DFT results

- Sc6SbSe5 (C2/m), (010)-oriented surface, film thickness 17.4 Å: DFT (PBEsol) E_vac − EF 3.19 eV
- V4InAlC2 (P-6m2), (11-20)-oriented surface, film thickness 7.3 Å: DFT (PBEsol) E_vac − EF 3.87 eV